DFT results

## ordered Sr1.5Ca0.5GeS4 (C2)
PET-OMat-S (machine-learned potential) results
GH: 19.51 GPa
E_Hill: 50.49 GPa
maximum zone-centre vibrational frequency of the computational cell: 381.1 cm-1
mixing energy relative to Ca2GeS4 and Sr2GeS4 in the Fddd structure: 2.790 meV per atom
ν (Hill average): 0.294
longitudinal sound velocity vl (polycrystalline): 4.703 km/s

## AuPd6Sn (P-6m2)
PET-MAD-S 1.6 (machine-learned potential) results
GH: 45.90 GPa
E_Hill: 125.5 GPa
elastic stiffness coefficient c11: 225.4 GPa
elastic stiffness coefficient c12: 131.2 GPa
elastic stiffness coefficient c13: 113.3 GPa
elastic stiffness coefficient c33: 246.9 GPa

## GeNiZr half-Heusler
MACE-MPA-0 (machine-learned potential) results
GH: 72.25 GPa
E_Hill: 187.4 GPa
elastic stiffness coefficient c11: 238.9 GPa
elastic stiffness coefficient c12: 110.9 GPa
elastic stiffness coefficient c44: 78.35 GPa
ν (Hill average): 0.297

## NbV3O10 (Pm)
PET-OMAD-S+D3(BJ) (machine-learned potential) results
GH: 39.03 GPa
E_Hill: 103.9 GPa
maximum zone-centre vibrational frequency of the computational cell: 988.4 cm-1
ν (Hill average): 0.331
longitudinal sound velocity vl (polycrystalline): 6.304 km/s
polycrystalline transverse sound velocity: 3.167 km/s